Computed values

crystal  symmetry  method  energy of mixing from Zn4SSe2Te and Cd4SSe2Te in the Cm structure [meV/atom]
Zn3CdSSe2Te  Cm  HSE06 hybrid DFT  8.973